Calculated properties

## gaseous Ga(OiPr), name: isopropoxogallium
G0W0@ωB97X-D3(BJ)//ωB97X-D3(BJ) results
remark: not checked against measurements
binding energy of occupied level 14 (counted from the highest, with levels of like energy grouped): 26.0 eV
binding energy of occupied level 15 (counted from the highest, with levels of like energy grouped): 29.9 eV